Simulation summary

*HCOOH → *HCOO + *H on CH2CHCH2*-precovered Mo(110), 2.7 CH2CHCH2* nm⁻², supercell area of 1.12 nm² by rev-vdW-DF2 (remark: the barrier may be too high, as the path starts above the reactants' lowest state) -> TS O···H distance (bond cleavage) 1.21 angstrom, magnitude of the imaginary vibrational wavenumber at the saddle point, slab kept rigid 983 cm-1, net adsorbate charge at the transition state from Bader analysis -0.44 e, zero-point energy correction to the forward activation energy -0.15 eV